formula  space group  system  theory  E_vac − E_CBM [eV]
thortveitite-type magnesium diarsenate(0 1 0) surface  C2/m  terminated by Mg over 2 O, from the bulk band edges  HSE  3.01
yttrium triiodide(0001) surface  R-3  terminated by 3 I over 2 Y, from the bulk band edges  r²SCAN+rVV10  3.57
AgHgPS₄(1 0 -1) surface  Pc  terminated by a half layer of S over 2 S, from the bulk band edges  r²SCAN  4.11
SrCaSn  Pnma  (101) surface, ending in SrSn over Sr, from the bulk band edges  r²SCAN  2.47